DFT results

- Zn at the coincidence interface of Rh(111) with Ta-terminated WC-type TaN(0001), one solute atom per 1.00 nm², matched at 16:13 surface cells, rotated by 13.9°, TaN strained by 1.5% and 1.5%: RPBE (remark: the same calculation in r2SCAN missed its lab check; an idealized interface, with no sites tried inside the TaN; the conductor would break within itself first) effect of solute on work of separation, per solute atom, Rice-Wang (positive = cohesion-enhancing, negative = embrittling), Rh-side fracture surface carrying the solute -0.44 eV
- Si(100) 2×1 with both atoms of every dimer bearing one Cl, etch step (*Ge)2(*GeCl)SiCl + Cl(g) → (*Ge)(*GeCl)SiCl2 + *Ge• (Cl• breaking the Si-Ge back bond, from the Si side; Ge in place of three of the site's Si neighbours), 1.18 nm² supercell: HSE06-D3(BJ)//r²SCAN+rVV10 (remark: this method missed its lab check on barriers; a structure isn't fully relaxed; its electronic state is in doubt; semilocal DFT tends to lower or remove radicals' barriers; the saddle covers only part of the step; the saddle may be that of another motion) E_act relative to an intermediate state 0.50 eV
- a-Ta₂O₅ surface, OH coverage 4.7 nm⁻², reaction O-H* + O-Zr(NEtMe)3* → (O)2Zr(NEtMe)2* + HNEtMe (later ligand exchange; following O-H* + Zr(NEtMe)4 → O-Zr(NEtMe)3* + HNEtMe; the grafted Zr is bonded to one O and one OH of the surface), 1.27 nm² supercell: RPBE//r²SCAN+rVV10 (remark: not checked against measurements; may be largely strain; one patch of a glass that a learned potential made) E_rxn to fully separated products -1.14 eV, ΔE_r to the adsorbed product state, prior to desorption -0.96 eV, desorption energy of the volatile product -0.18 eV
- rearranged form of amorphous Al2O3 with OH, recoil ejection of OH from the surface, kick along the outward normal to the group OH as a whole, which has 1 O-Al bond to the surface and whose O lies 0.41 Å below the highest atom, 1.11 nm² cell at 0 K, one trajectory after a recoil of 7.591 eV: r²SCAN molecular dynamics (remark: a learned potential made the glass) force pulling the OH fragment back toward the surface at 5.96 fs 3.70 eV/Å, force pulling the OH fragment back toward the surface at 12.73 fs 3.47 eV/Å, force pulling the OH fragment back toward the surface at 20.79 fs 2.77 eV/Å, force pulling the OH fragment back toward the surface at 29.79 fs 1.75 eV/Å, force pulling the OH fragment back toward the surface at 43.29 fs 0.92 eV/Å, force pulling the OH fragment back toward the surface at 58.29 fs 0.51 eV/Å
- a-InGaZnO₄ surface at a coverage of 6.9 OH/nm², band of the bend of OH bonded to Ga and In (the higher in wavenumber of 2 such; one mode per cell) at the reacting site before the step O-H* + O-SiMe2(NMe2)* → (O)2SiMe2* + HNMe2 (earlier: SiMe2(NMe2)2 binds at O-H and loses NMe2 as HNMe2), 1.2 nm² surface cell: rev-vdW-DF2 (remark: such values missed their lab check in r2SCAN+rVV10; one small patch, and a learned potential made the glass) harmonic vibrational frequency 1297 1/cm
- Ta (Im-3m), Pd migration by the interstitial mechanism: r2SCAN (remark: not checked against measurements) highest saddle-point energy along the Pd diffusion path relative to bulk Pd 3.41 eV
- orthorhombic antipolar HfO₂ (space group No. 61, Pbca) containing scandium on 6.25% of its cation sites and charge-balancing oxygen vacancies on 1.56% of its O sites, coherent with the (111) plane of the polar phase at +3% biaxial strain, in its own most stable orientation, one SQS supercell (Hf₃₀Sc₂O₆₃): r²SCAN+rVV10 (remark: not checked against measurements) ΔE relative to the polar Pca2_1 film 7.9 meV per formula unit
- amorphous-phase SnO₂, one Ne atom, at one cell's bottleneck, in a ring of 4 Sn and 4 O atoms, centred 0.65 Å from the nearest atom of the undisturbed glass, closest contact Ne to O 2.18 Å, at the transition state: r²SCAN+rVV10 (remark: a learned potential made the glass; bonds of the glass change) Bader effective charge of neon -0.06 e, maximum atomic displacement of the glass 1.57 angstrom, glass strain energy 2.01 eV
- clean InAs(001)-(2×4)β2, reaction Zn(C2H5)2(g) → ZnC2H5* + C2H5* (dissociative adsorption; ZnC2H5 goes to the As atom and C2H5 to the In atom) at a threefold atom at the trench's edge and the dimer atom that it bears (bare In and bare As), 2.96 nm² supercell: r²SCAN+rVV10 product-state bond length of the newly formed Zn–As bond 2.33 angstrom, product-state bond length of the newly formed C–In bond 2.19 angstrom
- reaction 3 Pt(s) + AlH3(N(CH3)3)(g) → Pt3Al(s) + 1/2 N2(g) + 3 CH4(g): r²SCAN+rVV10//rev-vdW-DF2 (remark: this method missed its lab check, putting depositions too far uphill) ΔE_el for the reaction -4.84 eV, Gibbs free energy change at 200 °C for gaseous reactants and products each at 1 bar -6.45 eV, Gibbs free energy change at 300 °C for gaseous reactants and products each at 1 bar -6.78 eV, Gibbs free energy change at 400 °C for gaseous reactants and products each at 1 bar -7.11 eV
- zircon (ZrSiO₄), P dopant on a Si site complexed with H in an interstitial position, charge -2, atom: P with 1 H at 1.38 Å, 3 O at 1.66 to 1.81 Å and 1 Si at 2.48 Å, part of the defect: HSE06 ΔSCF on r²SCAN geometries (remark: such values missed their lab check, which had only other elements) P 2p core-level shift with respect to P_Si in the +1 charge state -4.26 eV
- amorphous In-Zn-O with In:Zn = 1:5, Zn atom (neighbours O at 1.84, 1.86 and 1.93 Å; nearest metal Zn at 2.73 Å; 2.46 Å from the defect) at an O vacancy (charge +2; the missing O was bonded to 1 In and 3 Zn; nearest metals Zn at 2.0 Å, Zn at 2.2 Å, Zn at 2.5 Å, In at 2.6 Å and In at 3.3 Å): r2SCAN (remark: such values missed their lab check; a learned potential made the glass) zinc-67 quadrupolar coupling C_Q 55.2 MHz, quadrupolar asymmetry parameter η_Q 0.47
- Cd–Se bond cleavage in Cd(OH)(H₂O)₂-SeH (a cluster model of CdSe) by OH⁻ in aqueous solution, 3 extra explicit H2O, [etchant] = 1 M, hydrolysis pathway: ωB97M-V/SMD//B3LYP-D4 (remark: this method missed its lab check; the metal has fewer neighbors than in many solids, so may react far more easily than its film; the metal may hold too few waters; ωB97M-V's barriers on metals are below measured ones) Gibbs free energy barrier at 25 °C (largest rise from the reactants or any preceding minimum) 57.8 kJ/mol, log10 of the pseudo-first-order Eyring rate constant per bond in s⁻¹ at 25 °C and 1 mol/L etchant 2.7
- wurtzite GaN (P63mc), interstitial Be, charge +2, C3v symmetry: HSE06 at r²SCAN's lattice mean Be–N distance (defect Be to 3 N neighbours) 1.678 angstrom
- migration of Si along a Σ3 [11̄0](112) symmetric tilt grain boundary in fcc-Rh: PBEsol (remark: the same calculation in r2SCAN missed its lab check) migration barrier of the Si_Rh–V_Rh complex in the [11̄0] direction 1.02 eV, migration barrier of the Si_Rh–V_Rh complex in the [111̄] direction 0.98 eV, barrier to silicon migration by an interstitial or interstitialcy mechanism along [11̄0] 1.40 eV, barrier to silicon migration by an interstitial or interstitialcy mechanism along [111̄] 2.40 eV
- WSe₂ multilayer of 6 layers in the AbA BcB CaC BcB CaC BcB stacking order, anion positions in capital letters, lowest atomic plane first: HSE06 on r²SCAN+rVV10 geometries (remark: not checked against measurements) fraction of the VBM state localized on layer 6 from the bottom 4 %, E_CBM at wave vector 0.56 × ΓK w.r.t. the vacuum above the top surface -3.590 eV, CBM weight on layer 1 from the bottom 11 %, CBM weight on layer 2 from the bottom 22 %, CBM weight on layer 3 from the bottom 24 %, CBM weight on layer 4 from the bottom 26 %
- O vacancy near an interface of the HfO₂/SiO₂/Si(110) stack, Si(110)/a-SiO₂ interface 1, upper Si face, 1.2 Å inside the SiO₂, site with 2 nearest-neighbor Si: HSE06 (remark: one site in one model; a charge may be bound only by the small cell) spin-only total magnetic moment of the supercell, charge state -2 0.00 Bohr magnetons, shortest Si–Si internuclear distance across the vacancy with defect charge q = -2 2.37 angstrom
- HfZrO₄ (Pc), N dopant on an O site complexed with a N dopant on an O site, polar orthorhombic phase, Hf and Zr in alternate (001) planes, charge -1, spin 1/2, on the O site with 2 Hf and 1 Zr at a mean 2.11 Å and the O site with 2 Hf and 2 Zr at a mean 2.19 Å, about C1 symmetry, nucleus: Hf with 6 O at 2.04 to 2.25 Å and 1 N at 2.17 Å, 2.17 Å from the atom with the most spin: DD-PBE0 on HSE06 geometries (remark: this charge is never the stable one) atomic spin population (Voronoi partitioning) -0.004 electrons
- N on O's site with added H near the interface of amorphous SiO2 on β-Ga2O3(-201), 3.1 Å from interface 1 on the β-Ga₂O₃ side: HSE06 (remark: one site in one model; the passivant doesn't stay bonded at the defect; not checked against measurements) binding energy (positive if bound) relative to interstitial H 5.2 Å into the β-Ga2O3 (Fermi level at the VBM of β-Ga2O3) -0.20 eV
- Al₄Sb₃As (P4̄3m), Co dopant on an Al site, ordered alloy: HSE06 nearest-neighbor Co-As distance (charge state 0) 2.43 angstrom, Co off-site displacement, q = 0 0.09 angstrom, nearest-neighbor Co-As distance (charge state -1) 2.46 angstrom, Co off-site displacement, q = -1 0.05 angstrom
- diffusion of the pair of substitutional C and a vacancy on Si sites along the Σ5 (310)[001] symmetric tilt grain boundary in fluorite CoSi2: r2SCAN (remark: not checked against measurements; a path might leave an antisite behind; not relaxed in its magnetic state; a lower path may exist) diffusion barrier along [001] 2.25 eV, lowest activation energy for migration along the boundary minus that in the bulk 0.72 eV, migration barrier in the easiest direction minus the bulk's, plus the segregation energy -2.20 eV
- the aqueous cleavage of the Si-Si bond of SiF-Si at a corner of a ten-atom cage cut from silicon and capped with H, as on a (111) face (a cluster model of silicon) by OH⁻ with N(CH3)4⁺, 3 further explicit waters, etchant at 1 mol/L, its parts already together, associative path: ωB97M-V/SMD//B3LYP-D4 (remark: this method missed its lab check; the change with temperature is unreliable) Gibbs free energy barrier at 80 °C (largest rise from the reactants or any preceding minimum) 53.2 kJ/mol, log10 of the per-bond transition state theory rate in s⁻¹ at 80 °C with 1 M preformed etchant complex 5.0
- NiSi₂ (Fm3̄m), vacancy-mediated In diffusion, on the Si sublattice, in a pair with one Si vacancy: PBEsol on r²SCAN geometries (remark: not checked against measurements; an upper bound; activation energies built on it missed their lab check) 3D migration barrier 1.25 eV, highest saddle-point energy for solute jumps, relative to the most stable solute–vacancy pair 0.48 eV
- sublimation Zr2(hmds)2(NMe2)4Cl2(s) → Zr2(hmds)2(NMe2)4Cl2(g), molecular crystal, SG C2/c, 2 f.u./primitive cell: rev-vdW-DF2 (remark: this method missed its lab check on differences between like compounds; this functional's sublimation energies depend on the pseudopotentials) E_sub (no ZPE or thermal corrections) 171.7 kJ/mol, approximate solid-to-gas enthalpy change at 298 K (static energy change − 2RT) 166.8 kJ/mol, crystal dissociation energy into unrelaxed monomers 181.6 kJ/mol, energy change on relaxing an isolated molecule from its crystal geometry -9.9 kJ/mol